r²SCAN+rVV10 run on ordered Sn0.75Ge0.25Te (space group R3m) finished: theoretical largest spacing between adjacent energy levels near the Fermi level = 0.204 eV, theoretical E_LUMO − E_HOMO = 0.204 eV
HSE06@PBE run on MgS3Zn2 (space group P3m1), neutral point defect V_S (site 1 of 6), 36-atom simulation cell finished: theoretical largest spacing between adjacent energy levels near the Fermi level = 2.567 eV, theoretical E_LUMO − E_HOMO = 2.567 eV
PBEsol run on ordered Hf2Zr0.5Ti0.5N2 (space group Pm) finished: average distance d_avg from Zr to the 3 nearest atoms = 2.256 angstrom, average distance d_avg from Ti to the 3 nearest atoms = 2.168 angstrom
PBE run on Zr5Al2C3 (space group C2/m), Ti substituting for Zr (site 3 of 3), 1 in 15 (remark: doubtful: it includes the strain energy of another functional's geometry) finished: substitutional energy = 0.18 eV
PBEsol run on GaSbTi(100) (space group Fdd2), 6.6 Å slab finished: avg. NN distance r_NN = 2.665 angstrom, film thickness t from the outermost nuclear positions = 5.617 angstrom, minimum atomic pair distance r_min = 2.598 angstrom
PBE run on PdAu (space group Pm-3m) finished: cell volume per atom = 16.7 Å3/atom
PBE run on ordered Cd0.6Hg0.4Te (space group Cm), point defect In_Cd (site 3 of 3), site fraction 1/9 finished: lattice parameter a = 8.192 angstrom, lattice parameter b = 4.727 angstrom, unit cell dimension c = 19.26 angstrom, average distance from the dopant site to its 4 nearest neighbors = 2.924 angstrom, change in average atomic volume = 1.007 %
revPBE run on Au2Pd, (001)-cut slab, thickness: approx. 12 Å finished: near-Fermi-level density of states (DOS, window half-width ≈ 0.2 eV) = 0.427 states/eV per atom